First-principles data

According to harmonic transition-state theory on optB88-vdW//rev-vdW-DF2, *MoCl<sub>5</sub> + *Si → *MoCl<sub>4</sub> + *SiCl on MoSi<sub>2</sub>(110), tetragonal, Mo/Si-terminated (remark: the same calculation in rev-vdW-DF2 missed its lab check on barriers) has a log10 of the forward rate constant in site⁻¹ s⁻¹ at 200 °C and unit coverages of 5.4, a log10 of the forward rate constant in site⁻¹ s⁻¹ at 300 °C and unit coverages of 6.7, a log10 of the forward rate constant in site⁻¹ s⁻¹ at 400 °C and unit coverages of 7.7 and a log10 of the reverse rate constant in s⁻¹ at 300 °C, per site at unit coverages of 5.1.

At the harmonic transition-state theory on rev-vdW-DF2 level, the reaction CH3OH* + O* → CH3O* + OH* on Mo(110) precovered with 6.2 O per nm² (1.12 nm² cell) (remark: this method missed its lab check on clean surfaces' barriers) shows a log10 of the forward rate constant in site⁻¹ s⁻¹ at 200 °C and unit coverages of 10.1, a log10 of the forward rate constant in site⁻¹ s⁻¹ at 300 °C and unit coverages of 10.6, a log10 of the forward rate constant in site⁻¹ s⁻¹ at 400 °C and unit coverages of 11.0 and a log10 of the reverse rate constant in s⁻¹ at 300 °C, per site at unit coverages of 6.3.

According to harmonic transition-state theory on optB88-vdW//rev-vdW-DF2, RhCl(PF₃)₂* + Si* → Rh(PF₃)₂* + SiCl* on Rh(211) predosed to 4.5 Si per nm² (surface cell area 1.78 nm²) (remark: the same calculation in rev-vdW-DF2 missed its lab check on clean surfaces' barriers; a bond is so stretched that an adsorbate may be little more than its pieces; it may split as it lands; may be too fast, as any rise to the separated fragments isn't counted) has a log10 of the forward rate constant in site⁻¹ s⁻¹ at 200 °C and unit coverages of 6.4, a log10 of the forward rate constant in site⁻¹ s⁻¹ at 300 °C and unit coverages of 7.5 and a log10 of the forward rate constant in site⁻¹ s⁻¹ at 400 °C and unit coverages of 8.3.

According to harmonic transition-state theory on rev-vdW-DF2, the reaction CH3C(C)CH* → CH2C(C)CH* + H* on Al/Cu-terminated θ-CuAl2(101) (remark: this method missed its lab check on barriers) has a log10 k<sub>f</sub>(200 °C) in s⁻¹ of -0.9, a log10 k<sub>f</sub>(300 °C) in s⁻¹ of 1.5, a log10 k<sub>f</sub>(400 °C) in s⁻¹ of 3.2 and a log10 of the reverse rate constant in s⁻¹ at 300 °C, per site at unit coverages of 5.1.